Calculated properties

Q: What does r2SCAN give for hexagonal ScZr2Al6 (P6/mmm)?
A: The nearest-neighbour spacing d(Al–Al) is 2.55 Å, the minimum scandium–aluminum bond distance d_min is 3.01 Å and the minimum zirconium–aluminum bond distance d_min is 3.01 Å.

Q: What does r2SCAN give for monoclinic SrAuScS3 (P21/m)?
A: The minimum gold–sulfur bond distance d_min is 2.44 Å, the minimum scandium–sulfur bond distance d_min is 2.59 Å and the minimum strontium–sulfur bond distance d_min is 2.94 Å.

Task: estimate the r2SCAN+rVV10 result for triclinic C16H17NO3S (P-1).
Answer: minimum hydrogen–nitrogen bond distance d_min 1.02 Å, minimum carbon–hydrogen bond distance d_min 1.08 Å, minimum carbon–oxygen bond distance d_min 1.22 Å, minimum carbon–nitrogen bond distance d_min 1.35 Å, nearest-neighbour spacing d(C–C) 1.38 Å and minimum carbon–sulfur bond distance d_min 1.79 Å

Task: estimate the r2SCAN result for Pt5Cu2Ge (Pbam).
Answer: minimum platinum–germanium bond distance d_min 2.52 Å and minimum platinum–copper bond distance d_min 2.63 Å

Task: estimate the r2SCAN+U+rVV10 result for monoclinic Cu3NiBr8 (C2/m).
Answer: minimum copper–bromine bond distance d_min 2.42 Å and minimum nickel–bromine bond distance d_min 2.49 Å

Q: What does r2SCAN+rVV10 give for tetragonal K5PdAuO2 (P4/mmm)?
A: The minimum palladium–oxygen bond distance d_min is 2.05 Å, the minimum potassium–oxygen bond distance d_min is 2.50 Å and the minimum potassium–gold bond distance d_min is 3.70 Å.

Q: What does r2SCAN give for tetragonal W2RuPt (P4/mmm)?
A: The minimum ruthenium–platinum bond distance d_min is 2.76 Å and the nearest-neighbour spacing d(W–W) is 2.76 Å.

Q: What does r2SCAN give for LaPt4Ga (Cmmm)?
A: The minimum platinum–gallium bond distance d_min is 2.63 Å and the minimum lanthanum–platinum bond distance d_min is 3.01 Å.

Task: estimate the r2SCAN result for monoclinic Au2ZnGa8 (C2/m).
Answer: minimum gold–gallium bond distance d_min 2.59 Å, minimum gold–zinc bond distance d_min 2.62 Å and nearest-neighbour spacing d(Ga–Ga) 2.64 Å

Task: estimate the r2SCAN+rVV10 result for orthorhombic Cs2CoFeSe4 (Fddd).
Answer: minimum cobalt–selenium bond distance d_min 2.33 Å, minimum iron–selenium bond distance d_min 2.35 Å and minimum cesium–selenium bond distance d_min 3.64 Å

Task: estimate the r2SCAN+rVV10 result for orthorhombic Cs5SbS4Br2 (Amm2).
Answer: minimum antimony–sulfur bond distance d_min 2.34 Å, minimum cesium–sulfur bond distance d_min 3.40 Å and minimum cesium–bromine bond distance d_min 3.51 Å

Task: estimate the r2SCAN result for trigonal CaInGaF6 (P312).
Answer: minimum gallium–fluorine bond distance d_min 1.90 Å, minimum calcium–fluorine bond distance d_min 2.26 Å and minimum indium–fluorine bond distance d_min 2.76 Å

Task: estimate the r2SCAN result for monoclinic ScVO2(SeO3)2 (P21/c).
Answer: minimum vanadium–oxygen bond distance d_min 1.58 Å, minimum selenium–oxygen bond distance d_min 1.67 Å and minimum scandium–oxygen bond distance d_min 2.07 Å

Q: What does r2SCAN+rVV10 give for monoclinic Rb3Nd2SmTe6 (C2/m)?
A: The minimum samarium–tellurium bond distance d_min is 3.16 Å, the minimum neodymium–tellurium bond distance d_min is 3.19 Å and the minimum rubidium–tellurium bond distance d_min is 3.62 Å.

Task: estimate the r2SCAN result for GdAgZnP2 (P3m1).
Answer: minimum silver–phosphorus bond distance d_min 2.52 Å, minimum zinc–phosphorus bond distance d_min 2.52 Å and minimum gadolinium–phosphorus bond distance d_min 2.82 Å

Task: estimate the r2SCAN+rVV10 result for orthorhombic BaI2 (Pnma).
Answer: minimum barium–iodine bond distance d_min 3.44 Å

Task: estimate the r2SCAN result for orthorhombic AgScSnS3 (Cmcm).
Answer: minimum silver–sulfur bond distance d_min 2.41 Å, minimum scandium–sulfur bond distance d_min 2.58 Å and minimum tin–sulfur bond distance d_min 2.61 Å

Task: estimate the r2SCAN result for tetragonal Y2Rh4SnGe3 (P-4m2).
Answer: minimum rhodium–germanium bond distance d_min 2.39 Å, minimum rhodium–tin bond distance d_min 2.58 Å and minimum yttrium–rhodium bond distance d_min 3.17 Å

Task: estimate the r2SCAN result for tetragonal RhPd3Pt2 (P4/mmm).
Answer: minimum rhodium–palladium bond distance d_min 2.73 Å, nearest-neighbour spacing d(Pd–Pd) 2.74 Å and nearest-neighbour spacing d(Pt–Pt) 2.74 Å

Q: What does r2SCAN+rVV10 give for NaTl3Pa2Te6 (C2/m)?
A: The minimum protactinium–tellurium bond distance d_min is 2.94 Å, the minimum sodium–tellurium bond distance d_min is 3.20 Å and the minimum thallium–tellurium bond distance d_min is 3.37 Å.

Task: estimate the r2SCAN result for cubic Ti3Zn2O (P4132).
Answer: minimum titanium–oxygen bond distance d_min 2.12 Å and nearest-neighbour spacing d(Zn–Zn) 2.51 Å

Task: estimate the r2SCAN+rVV10 result for triclinic Ba(O2)F3 (P-1).
Answer: nearest-neighbour spacing d(O–O) 1.16 Å, minimum oxygen–fluorine bond distance d_min 1.85 Å and minimum barium–fluorine bond distance d_min 2.57 Å

Q: What does r2SCAN give for YMgSn2 (P4/mmm)?
A: The minimum magnesium–tin bond distance d_min is 3.22 Å and the minimum yttrium–tin bond distance d_min is 3.22 Å.

Task: estimate the r2SCAN result for SrLaZn4 (Pmmm).
Answer: nearest-neighbour spacing d(Zn–Zn) 2.57 Å, minimum lanthanum–zinc bond distance d_min 3.29 Å and minimum strontium–zinc bond distance d_min 3.32 Å

Task: estimate the r2SCAN result for tetragonal Ba2MnPt4Sn3 (P-4m2).
Answer: minimum manganese–platinum bond distance d_min 2.69 Å, minimum platinum–tin bond distance d_min 2.69 Å and minimum barium–platinum bond distance d_min 3.55 Å

Task: estimate the r2SCAN+U result for trigonal MnPtTiO6 (P-31c).
Answer: minimum manganese–oxygen bond distance d_min 1.92 Å, minimum titanium–oxygen bond distance d_min 1.95 Å and minimum platinum–oxygen bond distance d_min 2.01 Å

Q: What does r2SCAN give for Ta4Rh5Ir4 (I4/m)?
A: The minimum tantalum–rhodium bond distance d_min is 2.65 Å and the minimum tantalum–iridium bond distance d_min is 2.67 Å.

Q: What does r2SCAN give for Ti3MoGa (Cmcm)?
A: The minimum titanium–molybdenum bond distance d_min is 2.69 Å and the minimum titanium–gallium bond distance d_min is 2.70 Å.

Q: What does r2SCAN give for hexagonal Zr6Ge2Si (P-62m)?
A: The minimum zirconium–silicon bond distance d_min is 2.67 Å and the minimum zirconium–germanium bond distance d_min is 2.82 Å.

Task: estimate the r2SCAN result for orthorhombic Hf4O (Fdd2).
Answer: minimum hafnium–oxygen bond distance d_min 2.23 Å

Task: estimate the r2SCAN result for tetragonal Sc3FeRu2 (P4/mmm).
Answer: minimum scandium–ruthenium bond distance d_min 2.72 Å and minimum scandium–iron bond distance d_min 2.80 Å

Task: estimate the r2SCAN result for tetragonal YTi2Rh3 (P4/mmm).
Answer: minimum titanium–rhodium bond distance d_min 2.58 Å and nearest-neighbour spacing d(Y–Y) 3.09 Å